With r2SCAN, we obtain for interstitial hydrogen near the interfaces of SiO₂ with the two polar faces of 4H-SiC (model 3) (4.7 Å into the 4H-SiC from interface 2, the C face, (000-1), of 4H-SiC against SiO2, bonded to 1 C at charge +1, bonded to 3 Si at charge -1) (remark: one site in one model; shallow levels aren't counted) a stable charge with the Fermi level at the VBM of 4H-SiC of 1 e and a stable charge with the Fermi level at the CBM of 4H-SiC of -1 e.